Computed values

* Mo2CoB2 in Immm, #71, crystal structure from r²SCAN, cell edges a, b, c in order of increasing length: DFT-HSE06 a-axis ρ₀λ figure of merit in the constant-mean-free-path approximation 11.2 ×10⁻¹⁶ Ω m², ρ₀λ product along b (constant mean free path approximation) 7.47 ×10⁻¹⁶ Ω m², product of bulk resistivity and electron mean free path for current along c, with constant mean free path 14.8 ×10⁻¹⁶ Ω m², ρλ product (constant mean free path, from the direction-averaged conductivity) 10.3 ×10⁻¹⁶ Ω m²
* cyclo[CH2CH2CH2CHCH] adsorbed on Si-terminated tetragonal MoSi2(112): r²SCAN+rVV10//rev-vdW-DF2 (remark: the same calculation in rev-vdW-DF2 missed its lab check on binding energies) adsorption Gibbs free energy ΔG_ads(T, p) at T = 200 °C and p = 10 Pa, harmonic approximation -0.14 eV, adsorption Gibbs free energy ΔG_ads(T, p) at T = 300 °C and p = 10 Pa, harmonic approximation 0.14 eV, adsorption Gibbs free energy ΔG_ads(T, p) at T = 400 °C and p = 10 Pa, harmonic approximation 0.42 eV
* diamond cubic silicon in Fd-3m, #227, Al_Si–Al_Si center, lowest-energy structure taken separately for each charge: DFT-HSE06 (remark: the pair may not be bound; a charge isn't stable at this strain) formation energy shift for q = -2 at EF = EV under -2% in-plane biaxial strain on (001), energetically preferred orientation -36 meV, formation energy shift for q = -2 at EF = EV under +2% in-plane biaxial strain on (001), energetically preferred orientation -516 meV
* amorphous In-Ga-Zn-O (In:Ga:Zn = 4:2:3), O atom (neighbours Zn at 1.88 Å (which has 4 O), In at 2.05 Å (4 O), In at 2.17 Å (6 O); 2.76 Å from the defect) at interstitial H (charge -1; as H on metal; nearest metals In at 2.0 Å, In at 2.0 Å, In at 2.3 Å, Zn at 3.0 Å and Zn at 3.0 Å): r²SCAN ΔSCF (remark: not checked against measurements; a learned potential made the glass; usually not the lowest form at this charge; includes a lasting rearrangement of the glass; without the cell's charged background, about 0.2 eV higher per unit of positive charge) core-electron binding energy shift ΔCEBE of O 1s from the O mean in the defect-free film -0.81 eV
* (32-54) TB in h.c.p. Ru: RPBE (remark: not checked against measurements) work of separation, W_sep 3.99 J m-2
* gaseous Ga(NCO)3, name: tris(isocyanato)gallium: ωB97M-V without VV10//ωB97X-D3(BJ) (remark: not checked against measurements) average static electronic dipole polarizability 12.9 Å³
* gaseous C3H9NOSi (SMILES CC(C)=NO[SiH3]), from the crystal with space group P21/c, 4 formula units per primitive cell: rev-vdW-DF2 molecular dipole moment 2.02 D, lowest normal-mode frequency (harmonic) 61 1/cm, average Si–O bond length 1.685 Å
* gaseous S(OH), name: hydroxosulfur: ωB97X-D3(BJ) zero-point energy 0.365 eV
* Si3N4 on Si(111), Si atom (bonded to 1 H at 1.47 Å and 3 N at 1.69 to 1.79 Å; 1.7 Å from the defect's centre; 3.6 Å into the amorphous Si3N4 from the interface) at an N dangling bond (backed by three Si) (charge -1; 5.1 Å into the amorphous Si3N4 from the interface) in a stack: PBEsol ΔSCF on HSE06 geometries (remark: atoms' shifts narrowly missed their lab check; one small model of the interface; the frozen core made Si's shifts 12% too large in test molecules) defect-induced shift in the Si 2p binding energy of the same atom -1.00 eV, contribution of initial-state effects to the silicon 2p XPS shift compared with the same atom without the defect -1.00 eV, final-state term of ΔEB(Si 2p) relative to the same atom in the defect-free model 0.00 eV
* wurtzite gallium nitride in P63mc, #186, Sn_Ga–V_Ga center, total magnetization (μB): 2 for q = 0, 1 for q = -1: DFT-HSE06 (remark: such values missed their lab check) ΔE_rel at q = 0, initial geometry q = -1 0.58 eV, Huang-Rhys parameter for charge state 0, from the relaxed geometry of charge state -1 14, effective phonon energy ħΩ in charge state 0, along the 0/-1 configuration coordinate 36 meV, ΔE_rel at q = -1, initial geometry q = 0 0.59 eV, Huang-Rhys parameter for charge state -1, from the relaxed geometry of charge state 0 13, effective phonon energy ħΩ in charge state -1, along the 0/-1 configuration coordinate 38 meV
* reaction Pt(MeCp)(CH3)2* → Pt(MeCp)(CH3)* + CH3* on Si-terminated PtSi(011) (axes b < a < c): RPBE//rev-vdW-DF2 (remark: the barrier may be far too high, as the path may not begin at the reactant's lowest pose) transition-state energy relative to the adsorbed reactant 0.54 eV
* O dangling bond (backed by one Si) with added H near the interface of SiO2 on Si(001) (model 3), at a depth of 5.4 Å in amorphous SiO2 from interface 1: DFT-r2SCAN (remark: one site in one model; this method missed its lab check) O–H separation at charge state 0 0.963 Å, harmonic O-H stretch wavenumber, charge state 0 3751 1/cm, anharmonic O-H stretch vibration wavenumber, q = 0 3546 1/cm, harmonic O-D stretch wavenumber at charge state 0 2731 1/cm, O-D local vibrational mode (LVM) frequency with anharmonic correction, charge state 0 2622 1/cm
* α-germanium, F_i defect, q = -1, without phonon-carrier scattering: PBEsol (partly with r²SCAN force constants) + T-matrix and Boltzmann transport (remark: the same calculation in r2SCAN missed its lab check on dopants that give free carriers; the host's gap nearly or wholly closes in this functional) number density of defects degrading the 300 K lattice thermal conductivity by 10% 3.9e+19 per cm³
* zirconium trialuminide in I4/mmm, #139, Ti_Zr defect, D0_23 structure: LAK + defect scattering theory (remark: not checked against measurements) orientationally averaged specific residual resistivity (dilute limit) 0.292 μΩ cm per at.%
* gaseous Sn(SH)2⁻, doublet, anion of: bis(sulfanyl)tin: ωB97X-D3(BJ) Sn partial atomic charge (Hirshfeld) -0.23 e, net charge on each mercapto group from Hirshfeld population analysis -0.39 e, Sn Hirshfeld spin population 0.86, Hirshfeld spin population on each sulfanyl ligand 0.07
* gaseous Si2H4⁺, doublet, cation of: disilene: ωB97X-D3(BJ) Hirshfeld (stockholder) charge of each SiH2 group 0.50 e, Hirshfeld spin density on each SiH2 group 0.50
* the second transition state in the aqueous cleavage of the Al-O bond of Al(OH)2(H2O)-OAl(OH)2(H2O) (a cluster model of Al2O3) by H2O2 (keeping its O-O bond), 3 further explicit waters, etchant at 1 mol/L, a path on which the metal first binds the new group; at this point: H transfer: ωB97M-V/SMD//B3LYP-D4 bond order (Wiberg) of the Al–O linkage to the departing fragment 0.44, partial charge on the central Al from IAO population analysis 1.50 e, charge of the departing O atom in the intrinsic atomic orbital basis -0.91 e
* aluminum antimonide in F-43m, #216, vacancy-type Frank partial dislocation, Burgers vector b = 1/3⟨111⟩, dislocation line ∥ ⟨110⟩, stacking fault plane (111), most stable core found, periodic dipole array, core–core distance 18 Å: DFT-r2SCAN (remark: the same calculation in HSE06 missed its lab check) highest occupied electronic state of the two cores, referenced to the bulk valence band edge (bulk Eg = 1.52 eV) 0.17 eV, energy of the lowest empty state with respect to the top of the bulk valence band, taken over both cores, at a bulk energy gap of 1.52 eV 1.01 eV
* CHCHCHCC(ads) on Mo(111): rev-vdW-DF2 (remark: this method missed its lab check) formation energy relative to CH4(g) and H2(g) 3.68 eV
* 4H-silicon carbide in P63mc, #186, Ag_Si defect, substitutional site 2b, coordination number 4 with C ligands, mean bond length at the site 1.89 Å: DD-RSH-CAM zero-phonon energy for electron capture at a centre of charge 0 1.69 eV, E_rel (e⁻ capture at q = 0) 0.24 eV, average vibrational quantum for electron capture by a centre of charge 0 83 meV, lower bound on the HR factor for electron capture at charge 0 2.9, configuration-coordinate crossing-point barrier for electron capture by the 0 charge state 2.15 eV, emission peak energy for radiative electron capture in charge state 0 1.45 eV
* the reaction TiCl2* → TiCl* + Cl* on Al-terminated Al3Ti(110): RPBE//rev-vdW-DF2 (remark: this method puts whole depositions too far uphill) surface reaction energy ΔE, each adsorbate in its own cell 0.40 eV
* gas-phase dissociative ionization e⁻ + SnF4(NCMe) → SnF3(NCMe)⁺ + F + 2 e⁻, NCMe: acetonitrile: PBE0-D3(BJ)//ωB97X-D3(BJ) (remark: not checked against measurements) Eth (thermochemical, 0 K) 11.97 eV
* sinoite (disilicon dinitride oxide), migration of the Mg interstitial, path: the lowest for long-range travel along one line, charge +2: DFT-HSE06 (remark: not checked against measurements) lowest eigenvalue of the saddle-point elastic dipole tensor relative to the orientation-averaged ground state (positive for lattice expansion) 1.8 eV, middle principal value of the elastic dipole difference between the transition state and the orientational average of the ground state, positive for expansion 7.9 eV, max. principal value of the migration dipole tensor, transition state minus orientational average of the ground state (> 0 for expansion) 13.7 eV
* P21/c Hf0.5Zr0.5O2 with 6.25% of the cations replaced by Sc, charge-balanced by O vacancies at 1.56% site concentration, on a (111) polar-phase template at -2% epitaxial strain, in its own energetically favored orientation, one Hf15Zr15Sc2O63 quasirandom configuration: DFT-r2SCAN (remark: not checked against measurements; the monoclinic phase is strongly distorted) calculated band-gap energy (counting any defect levels) 4.25 eV
* NH3(ads) on Ir(111) with an initial acetylacetonate coverage of 1.9 per nm², 1.61 nm² cell, acac: acetylacetonate: rev-vdW-DF2 net atoms-in-molecules (AIM) charge of the adsorbate 0.23 e, adsorbate-induced work function change -0.28 eV, maximum harmonic vibrational wavenumber of the adsorbate 3442 1/cm
* amorphous InGaZnO4 of low density (4.75 g/cm³), Ga atom (bonded to 4 O; 3.32 Å from the defect) at interstitial H (charge -1; as H on metal; nearest metals Ga at 1.6 Å, Ga at 3.3 Å, Zn at 3.5 Å, Zn at 3.5 Å and Ga at 3.6 Å): LAK on r²SCAN geometries (remark: such values missed their lab check; a learned potential made the glass; usually not the lowest form at this charge; includes a lasting rearrangement of the glass) NQCC C_Q for Ga-71 15.0 MHz
* NH3(ads) on Rh(211): r²SCAN+rVV10//rev-vdW-DF2 (remark: the same calculation in rev-vdW-DF2 missed its lab check on binding energies; the slab's lower magnetic state isn't used) adsorption Gibbs free energy ΔG_ads(T, p) at T = 200 °C and p = 10 Pa, harmonic approximation -0.24 eV, adsorption Gibbs free energy ΔG_ads(T, p) at T = 300 °C and p = 10 Pa, harmonic approximation -0.04 eV, adsorption Gibbs free energy ΔG_ads(T, p) at T = 400 °C and p = 10 Pa, harmonic approximation 0.17 eV
* amorphous In-Ga-Zn-O (In:Ga:Zn = 3:1:2), In atom (bonded to 5 O; 3.86 Å from the defect) at interstitial H (charge +1; as a hydroxyl; nearest metals In at 2.6 Å, In at 2.7 Å, Ga at 2.9 Å, In at 3.0 Å and Ga at 3.1 Å): DFT-r2SCAN (remark: not checked against measurements; a learned potential made the glass; without the cell's charged background, about 0.2 eV higher per unit of positive charge; with the core hole its sign may differ) initial-state In 1s core-level shift (CLS) from the mean In binding energy in the defect-free film 0.03 eV, In 1s BE shift (initial state only, same atom, defective minus pristine) 0.04 eV
* germanium-doped Hf0.5Zr0.5O2 in the polar Pca2_1 phase, Ge on 6.25% of cation sites, σ = 0, Hf15Zr15Ge2O64 SQS (one configuration), homogeneous P reversal through P4_2/nmc: r²SCAN+rVV10 (remark: this method missed its lab check; real films switch at far lower fields) intrinsic coercive field from the maximum slope of the switching path, forward 8.4 MV/cm, intrinsic coercive field for backward switching, from the steepest slope of the energy path 8.3 MV/cm
* single gas-phase pair of neutral Li and In atoms, lowest electronic state found, relative to the separated-atom limit: scalar-relativistic PBE0 (remark: not checked against measurements) interatomic potential energy U(r) at r = 0.8 Å 79.25 eV, interatomic potential energy U(r) at r = 0.9 Å 50.55 eV, interatomic potential energy U(r) at r = 1 Å 32.95 eV, interatomic potential energy U(r) at r = 1.1 Å 22.02 eV, interatomic potential energy U(r) at r = 1.2 Å 15.07 eV, interatomic potential energy U(r) at r = 1.3 Å 10.48 eV
* gaseous RuO2H⁺, triplet, rearranged, cation of: hydridodioxoruthenium: ωB97X-D3(BJ) highest O Hirshfeld spin population 0.41, H Hirshfeld spin population 0.01
* the gas-phase dissociative electron attachment e⁻ + BClI2 → BI2 + Cl⁻: r²SCAN-D4//ωB97X-D3(BJ) (remark: not checked against measurements) Eth (thermochemical, 0 K) 1.23 eV